First-principles data

Crystal	Space group	Functional	Remark	Result
Y3GaN	Pm-3m, #221	HSE06	-	wavenumber of the lowest-lying optical phonon at the Brillouin zone centre (negative if imaginary) 109.8 cm^-1
CuInGa4S8	P-42m, #111	PBEsol	doubtful	relative permittivity εr (electronic contribution, averaged over directions) 7.347; directionally averaged lattice thermal conductivity κL at room temperature 8.690 W/m·K; lattice thermal conductivity perpendicular to the c axis at room temperature 9.519 W/m·K; κL,c(300 K) 7.030 W/m·K; mean κ_lat of the monoisotopic crystal at room temperature 8.803 W/m·K; mean long-wavelength refractive index 2.711
Zr2CdN	Cmcm	HSE06	without LO-TO splitting	top zone-centre optical mode 536 cm^-1
CuInSnTe3Se	P1, #1	r2SCAN	-	atomic volume 32 A^3/atom